| Crystal | Space group | Method | Result |
|---|---|---|---|
| monoclinic SnCdAg2Te3S | Cm | r2SCAN+rVV10 | barycentre of the filled part of the S 3p band referenced to the valence band edge E_v -3.56 eV |
| monoclinic AgTlRbI3 | P21/m | r2SCAN+rVV10 | barycentre of the filled part of the Ag 4d band referenced to the valence band edge E_v -2.88 eV; iodine 5p occupation number per atom 5.5; barycentre of the filled part of the I 5p band referenced to the valence band edge E_v -1.25 eV |
| orthorhombic Cu2Bi5Cs3S10 | Pnnm | r2SCAN+rVV10 | barycentre of the filled part of the Cu 3d band referenced to the valence band edge E_v -1.47 eV; sulfur 3p occupation number per atom 4.8; barycentre of the filled part of the S 3p band referenced to the valence band edge E_v -2.97 eV |
| cubic Cu3La3As4 | I-43d | r2SCAN | barycentre of the filled part of the As 4s band referenced to the valence band edge E_v -10.48 eV; arsenic 4p occupation number per atom 3.9; barycentre of the filled part of the As 4p band referenced to the valence band edge E_v -2.44 eV |
| orthorhombic HgGdCsSe3 | Cmcm | r2SCAN+rVV10 | barycentre of the filled part of the Hg 5d band referenced to the valence band edge E_v -6.66 eV; selenium 4p occupation number per atom 4.8; barycentre of the filled part of the Se 4p band referenced to the valence band edge E_v -1.68 eV |
| RbGeI2Br | Cm | r2SCAN+rVV10 | barycentre of the filled part of the I 5p band referenced to the valence band edge E_v -2.83 eV; bromine 4p occupation number per atom 5.4; barycentre of the filled part of the Br 4p band referenced to the valence band edge E_v -3.41 eV |
| rhombohedral ScY3K4Te8 | R-3m | r2SCAN+rVV10 | barycentre of the filled part of the Te 5s band referenced to the valence band edge E_v -10.22 eV; tellurium 5p occupation number per atom 4.9; barycentre of the filled part of the Te 5p band referenced to the valence band edge E_v -1.81 eV |
| Sb4Te3Se3 | Cm | r2SCAN+rVV10 | barycentre of the filled part of the Te 5p band referenced to the valence band edge E_v -2.89 eV; selenium 4p occupation number per atom 4.5; barycentre of the filled part of the Se 4p band referenced to the valence band edge E_v -3.21 eV |
| monoclinic In2LiS3I | Cm | r2SCAN+rVV10 | barycentre of the filled part of the I 5p band referenced to the valence band edge E_v -1.70 eV |
| orthorhombic TaRb3Te2S2 | Fmm2 | r2SCAN+rVV10 | barycentre of the filled part of the Te 5p band referenced to the valence band edge E_v -1.07 eV; sulfur 3p occupation number per atom 4.8; barycentre of the filled part of the S 3p band referenced to the valence band edge E_v -1.97 eV |
| tetragonal ZrCs2I2Br4 | I4/mmm | r2SCAN+rVV10 | barycentre of the filled part of the Br 4p band referenced to the valence band edge E_v -1.87 eV |
| RhAsS4 | C2/m | r2SCAN+rVV10 | barycentre of the filled part of the S 3p band referenced to the valence band edge E_v -2.99 eV |